optB88-vdW//rev-vdW-DF2 gives the reaction cyclo[C(C(C)(CH2))CCC(CH2)CHCH]* → cyclo[C(CH2)CCCCHCH]* + CH2CC* on Ru(10-15) (remark: the same calculation in rev-vdW-DF2 missed its lab check) an activation barrier from the adsorbed reactant of 1.43 eV.
r2SCAN+rVV10//rev-vdW-DF2 gives Mo(CH2CHCH2)(CO)* → Mo(CH2CHCH2)* + CO* on Mo(111) (remark: the same calculation in rev-vdW-DF2 missed its lab check; the saddle has no imaginary mode on a rigid slab) an activation barrier from the adsorbed reactant of 0.03 eV.